DFT results

In$_{2}$CrNpO$_{8}$ (space group Cmmm, no. 65) by r²SCAN → energy above the convex hull 50 meV per atom, E$_{coh}$ 5.21 eV per atom, density ρ 7.26 g/cc, E$_{form}$ (SOC) -2.282 eV per atom
Nd4Zr3TiO14 (space group R-3m) by r²SCAN → E(VB) − E(VB−1) 0.05 eV